Crystal, Symmetry, Functional, Result
monoclinic HfWN, "Cm, No. 8", r2SCAN, volume 13.4 Å^3/atom
hexagonal ordered In₀.₅Ga₀.₅Te, "P6̄m2, No. 187", PBE+D3(BJ), formation energy from the elements -0.28 eV/atom